Calculated properties

We ran PBE on rhombohedral NbKS3 (R3m) and found that its atomic volume is 24.2 Å^3/atom.
We ran r²SCAN+rVV10 on a 2D form of ZrPtS4 and found that its CBM depth below vacuum is 4.90 eV.
We ran MACE-MPA-0 (machine-learned potential) on monoclinic Bi3Sb (Pm) and found that its atomic volume is 36.0 Å^3/atom.
When monoclinic Ni3Co4Fe7 (Pm) is calculated with TPSS, the average DOS within approximately ±0.4 eV of the Fermi level is 1.002 states/eV per atom, the electron spin polarization in an energy window around EF is -42.90 % and the highest spin magnetic moment among all atomic sites is 2.577 μB.
When cubic Co4MoNb (F-43m) is calculated with PBEsol, the formation energy per atom is -0.09 eV/atom.
When CsCl-type FeTi (biaxial ε∥ = +2.4%, (001) plane) is calculated with PBEsol (remark: doubtful), the average DOS within approximately ±0.2 eV of the Fermi level is 0.321 states/eV per atom.
We ran PET-OMat-S (machine-learned potential) on hexagonal ordered Ta0.5Nb0.5N (P-6) (biaxial ε∥ = -2.4%, (0001) plane) and found that its atomic volume is 11.3 Å^3/atom.
We ran r2SCAN on triclinic SnCrYO5 (P-1) and found that its highest spin magnetic moment among all atomic sites is 1.020 μB.
When monoclinic ordered Ga0.5In0.5Sb (C2/m) is calculated with SevenNet-0 (machine-learned potential), the formation energy per atom is 0.02 eV/atom.
When rhombohedral Ga2YLaO6 (R32) is calculated with MACE-MPA-0 (machine-learned potential), the atomic volume is 11.8 Å^3/atom.
We ran PBE+U on tetragonal MnRb2CsF5 (P4/mbm) and found that its magnetization M is 0.56 Bohr magnetons per atom.
We ran PBE on tetragonal Mo3ZnLa2O10 (I-4m2) (with the lattice vectors of La2ZnTi3O10) and found that its computed band gap is 0.00 eV.
We ran PET-OMat-S (machine-learned potential) on trigonal CuCo (P3m1) and found that its atomic volume is 11.3 Å^3/atom.
We ran PBE+D3(BJ) on trigonal LuAlO3 (P3m1) and found that its atomic volume is 11.6 Å^3/atom.
We ran PBE on monoclinic WSi3O8 (C2) (remark: doubtful) and found that its directionally averaged hole effective mass (harmonic mean) is 6.700 m0.
When SnPtS4 (P2/m) (+1% biaxial strain in the (100) plane) is calculated with PET-OMat-S+D3(BJ) (machine-learned potential), the atomic volume is 20.0 Å^3/atom.